Computed values

At the GGA-PBEsol level, randomly located oxygen interstitial defects (O_i) in PtSi in Pnma, no. 62 (3.0 for every 100 atomic sites of the perfect crystal) (remark: the perfect host distorts too; many defects may have changed form on relaxing) shows a typical d<sub>NN</sub>(O–O) of 5.20 angstrom, a typical shortest O–Pt distance for each O atom of 2.14 angstrom, a typical shortest O–Si distance for each O atom of 1.67 angstrom, a typical d<sub>NN</sub>(Pt–Pt) of 2.85 angstrom, a typical shortest Pt–Si distance for each Pt atom of 2.40 angstrom and a typical d<sub>NN</sub>(Si–Si) of 2.82 angstrom.
According to GGA-PBEsol, randomly located oxygen interstitial defects (O_i) in Cu in Fm-3m, no. 225 (5.8 for every 100 atomic sites of the perfect crystal) has a typical d<sub>NN</sub>(O–O) of 3.24 angstrom, a typical shortest O–Cu distance for each O atom of 1.96 angstrom and a typical d<sub>NN</sub>(Cu–Cu) of 2.46 angstrom.
At the GGA-PBEsol level, randomly located oxygen interstitial defects (O_i) in ZrSi<sub>2</sub> in Cmcm, no. 63 (11.8 for every 100 atomic sites of the perfect crystal) shows a typical d<sub>NN</sub>(O–O) of 3.28 angstrom, a typical shortest O–Zr distance for each O atom of 2.14 angstrom, a typical shortest O–Si distance for each O atom of 1.67 angstrom, a typical d<sub>NN</sub>(Zr–Zr) of 3.61 angstrom, a typical shortest Zr–Si distance for each Zr atom of 2.70 angstrom and a typical d<sub>NN</sub>(Si–Si) of 2.40 angstrom.
At the GGA-PBEsol level, random substitution of nitrogen by oxygen in Mo<sub>2</sub>N in I4<sub>1</sub>/amd, no. 141 (19% of N sites, equivalent to 6.2 per 100 total lattice sites) (remark: the perfect host distorts too; even the perfect host changes shape in PBEsol, so it may not keep this structure) shows a typical d<sub>NN</sub>(O–O) of 4.03 angstrom, a typical shortest O–N distance for each O atom of 2.76 angstrom, a typical shortest O–Mo distance for each O atom of 2.11 angstrom, a typical d<sub>NN</sub>(N–N) of 2.82 angstrom, a typical shortest N–Mo distance for each N atom of 2.07 angstrom and a typical d<sub>NN</sub>(Mo–Mo) of 2.74 angstrom.
At the GGA-PBEsol level, randomly placed interstitial O atoms in TiSi2 in Cmcm (6.1 per 100 lattice sites) shows a typical d<sub>NN</sub>(O–O) of 3.69 angstrom, a typical shortest O–Ti distance for each O atom of 2.05 angstrom, a typical shortest O–Si distance for each O atom of 1.67 angstrom, a typical d<sub>NN</sub>(Ti–Ti) of 3.31 angstrom, a typical shortest Ti–Si distance for each Ti atom of 2.52 angstrom and a typical d<sub>NN</sub>(Si–Si) of 2.51 angstrom.
According to GGA-PBEsol, randomly located oxygen interstitial defects (O_i) in NiAl in Pm-3m, no. 221 (2.8 for every 100 atomic sites of the perfect crystal) (remark: not fully relaxed) has a typical d<sub>NN</sub>(O–O) of 5.03 angstrom, a typical shortest O–Al distance for each O atom of 1.79 angstrom, a typical shortest O–Ni distance for each O atom of 1.94 angstrom, a typical d<sub>NN</sub>(Al–Al) of 2.82 angstrom, a typical shortest Al–Ni distance for each Al atom of 2.44 angstrom and a typical d<sub>NN</sub>(Ni–Ni) of 2.80 angstrom.
At the GGA-PBEsol level, randomly placed interstitial O atoms in RhSi in Pnma (6.0 per 100 lattice sites) (remark: many defects may have changed form on relaxing) shows a typical d<sub>NN</sub>(O–O) of 4.23 angstrom, a typical shortest O–Rh distance for each O atom of 2.07 angstrom, a typical shortest O–Si distance for each O atom of 1.74 angstrom, a typical d<sub>NN</sub>(Rh–Rh) of 2.83 angstrom, a typical shortest Rh–Si distance for each Rh atom of 2.36 angstrom and a typical d<sub>NN</sub>(Si–Si) of 2.68 angstrom.
At the GGA-PBEsol level, randomly located oxygen interstitial defects (O_i) in Ru<sub>2</sub>Al<sub>3</sub> in I4/mmm, no. 139 (12.0 for every 100 atomic sites of the perfect crystal) (remark: a cell changed shape, which a film might not allow) shows a typical d<sub>NN</sub>(O–O) of 2.55 angstrom, a typical shortest O–Ru distance for each O atom of 2.22 angstrom, a typical shortest O–Al distance for each O atom of 1.81 angstrom, a typical d<sub>NN</sub>(Ru–Ru) of 2.96 angstrom, a typical shortest Ru–Al distance for each Ru atom of 2.48 angstrom and a typical d<sub>NN</sub>(Al–Al) of 2.82 angstrom.
At the GGA-PBEsol level, randomly placed O atoms on N sites in TiN in Fm-3m (2.9 per 100 lattice sites, or 6% of the N sites) shows a typical d<sub>NN</sub>(O–O) of 4.48 angstrom, a typical shortest O–N distance for each O atom of 2.96 angstrom, a typical shortest O–Ti distance for each O atom of 2.18 angstrom, a typical d<sub>NN</sub>(N–N) of 2.96 angstrom, a typical shortest N–Ti distance for each N atom of 2.09 angstrom and a typical d<sub>NN</sub>(Ti–Ti) of 2.92 angstrom.
According to GGA-PBEsol, randomly located oxygen interstitial defects (O_i) in Ir in Fm-3m, no. 225 (2.9 for every 100 atomic sites of the perfect crystal) has a typical d<sub>NN</sub>(O–O) of 5.03 angstrom, a typical shortest O–Ir distance for each O atom of 1.95 angstrom and a typical d<sub>NN</sub>(Ir–Ir) of 2.68 angstrom.
At the GGA-PBEsol level, randomly located oxygen interstitial defects (O_i) in RhAl in Pm-3m, no. 221 (6.1 for every 100 atomic sites of the perfect crystal) shows a typical d<sub>NN</sub>(O–O) of 3.63 angstrom, a typical shortest O–Al distance for each O atom of 1.80 angstrom, a typical shortest O–Rh distance for each O atom of 2.07 angstrom, a typical d<sub>NN</sub>(Al–Al) of 2.91 angstrom, a typical shortest Al–Rh distance for each Al atom of 2.48 angstrom and a typical d<sub>NN</sub>(Rh–Rh) of 2.92 angstrom.
According to GGA-PBEsol, randomly located oxygen interstitial defects (O_i) in Pd<sub>2</sub>Si in P-62m, no. 189 (3.2 for every 100 atomic sites of the perfect crystal) (remark: many defects may have changed form on relaxing; a cell changed shape, which a film might not allow) has a typical d<sub>NN</sub>(O–O) of 5.13 angstrom, a typical shortest O–Si distance for each O atom of 1.73 angstrom, a typical shortest O–Pd distance for each O atom of 2.33 angstrom, a typical d<sub>NN</sub>(Si–Si) of 3.37 angstrom, a typical shortest Si–Pd distance for each Si atom of 2.40 angstrom and a typical d<sub>NN</sub>(Pd–Pd) of 2.78 angstrom.